Task: estimate the PBE result for L12 ScPt3 (space group Pm-3m).
Answer: length of lattice vector a 4.003 Å, D_calc 16.31 g/cm3, mean nearest-neighbor separation 2.831 Å and closest atom–atom distance 2.831 Å
Experimentally, it has a = 3.958 Å (ordered Cu3Au type).

Task: estimate the PET-OMat-S (machine-learned potential) result for Pt2CdZn(110) surface (space group P4/mmm) (8.2 Å thick).
Answer: surface formation energy 1.19 J m-2

Task: estimate the PBEsol result for W2CoB2(100) surface (space group Immm) (9.5 Å thick).
Answer: mean nearest-neighbor separation 2.048 Å, extent of the slab's atomic coordinates along the surface normal 7.895 Å and closest atom–atom distance 1.751 Å

Q: What does PBEsol give for RuSbS(001) surface (space group P21/c) (8.6 Å thick)?
A: The mean nearest-neighbor separation is 2.356 Å, the extent of the slab's atomic coordinates along the surface normal is 6.817 Å and the closest atom–atom distance is 2.241 Å.

Task: estimate the PBEsol result for the neutral point defect Ta_{i} in TaSnS2 (space group P63/mmc) (32-atom host supercell).
Answer: DOS within ~0.4 eV of EF 0.277 states/eV per atom

Task: estimate the HSE06@PBE result for a (001)-oriented surface of ZnSnO3 (zinc metastannate) (space group C2/m) (12.0 Å thick).
Answer: CBM depth below vacuum 6.08 eV

Task: estimate the PBEsol result for the neutral point defect Pt_{Ge} (site 2 of 3) in Pt8Ge3Si5 (space group Cm) (32-atom host supercell).
Answer: DOS within ~0.4 eV of EF 0.255 states/eV per atom

Q: What does LDA give for alpha-titanium tribromide?
A: The magnetic moment per atom is 0.25 μB/atom.

Q: What does PBEsol give for CoNi2Si6 (space group P-3m1)?
A: The DOS within ~0.4 eV of EF is 0.194 states/eV per atom.

Q: What does WC give for L12 Cu3Pt?
A: The calculated energy band gap is 0.00 eV.
Measurements on it find a band gap of 0 eV (ordered L1_2, metallic, no gap).

Q: What does LDA give for a film with its surfaces parallel to the (11-20) planes of GeTe (germanium telluride) (around 10 angstroms thick, outermost germanium swapped out for lead)?
A: The CBM depth below vacuum is 4.13 eV.

Q: What does PBEsol give for Hf3ZrC4 (space group Pmmm)?
A: The DOS within ~0.4 eV of EF is 0.147 states/eV per atom.